Task: estimate the r2SCAN+rVV10 result for the O_{i}⁰ defect in NiCo7B8 [Pm, #6] (32-atom cell, from the pure elements).
Answer: energy of formation 3.93 eV

Task: estimate the PET-MAD-S 1.6 (machine-learned potential) result for the Mo_{Nb}⁰ defect in Mo3Nb2Si10 [Fmmm, #69] (45-atom cell, from the pure elements).
Answer: energy of formation -0.14 eV

Q: What does HISS+SOC give for a sheet of ZnPSeS2 [C2/m] (2 layers)?
A: The electron affinity (EA) is 3.39 eV.

Task: estimate the MS1 result for a (100)-oriented SnCd2SiP4 surface [I-4, #82] (14.4 Å film).
Answer: electron affinity (EA) 3.83 eV